DFT results

Ti3Sn (space group Pm-3m), V substituting for Sn, 1 in 8 | DFT-HSE06 | density of electronic states g(E) within roughly 0.4 eV on either side of the Fermi level 0.842 states/eV per atom
Hf2Se3Te (space group C2/m) | HISS | density of electronic states g(E) within roughly 0.4 eV on either side of the Fermi level 0.061 states/eV per atom
Ta₂Si (space group I4/mcm, no. 140), Be incorporated on the Si sublattice, 25% Be doping | DFT-r2SCAN | density of electronic states g(E) within roughly 0.4 eV on either side of the Fermi level 0.465 states/eV per atom
LaCu2Al3 (space group P6/mmm), Ag substituting for Cu, 1 in 18 | r2SCAN+rVV10 | density of electronic states g(E) within roughly 0.4 eV on either side of the Fermi level 0.289 states/eV per atom